Within HSE06 on r2SCAN geometries, a Zn atom (bonded to 4 O; 2.72 Å from the defect) at an O vacancy holding one H (charge -1; as H on metal; the missing O was bonded to 1 In, 1 Ga and 1 Zn; nearest metals Zn at 1.5 Å, Ga at 1.9 Å, In at 2.2 Å, Zn at 2.7 Å and In at 3.1 Å) in low-density a-InGaZnO$_{4}$ model with ρ = 5.24 g·cm⁻³ (remark: such values missed their lab check; a learned potential made the glass; metals trap two of the electrons, and in HSE06 such forms are almost never as stable as charge +1) is found to have a zinc-67 quadrupolar coupling C_Q of 20.5 MHz.
Within DFT-r2SCAN, a Zn atom (bonded to 4 O; 2.86 Å from the defect) at interstitial H (charge +1; as a hydroxyl; nearest metals Zn at 2.4 Å, Zn at 2.4 Å, Zn at 2.5 Å, Zn at 2.9 Å and Zn at 2.9 Å) in amorphous indium-zinc oxide (1:3 In:Zn) (remark: such values missed their lab check; a learned potential made the glass; the sign means little, as η is near 1) is found to have a zinc-67 quadrupolar coupling C_Q of 21.9 MHz and a η (EFG) of 0.99.
A Zn atom (bonded to 4 O at 1.93 to 2.01 Å) in amorphous indium-zinc oxide (1:5 In:Zn) (pristine structure from quench run 2) was studied in r2SCAN with semicore states (remark: such values missed their lab check; a learned potential made the glass; the sign means little, as η is near 1), where its zinc-67 quadrupolar coupling C_Q equals -15.7 MHz.